Calculations on a Xe atom (no bond to the surface) of reacted XeF2 (split into Xe (with no bond to the surface) and 2 × F (on Si)) on Si(100)(2×1) with 0.5 ML NH2 and 0.5 ML H paired on each dimer, with NH2 confined to one side of the row (surface coverage 0.85 nm⁻²) with HSE06 ΔSCF on r²SCAN+rVV10 geometries (remark: its lab check passed, but had no case like this; other products may be lower) yield a Xe 3d5/2 binding energy (referenced to the vacuum level of the adsorbate-free surface, calibrated to one measured line) of 675.10 eV.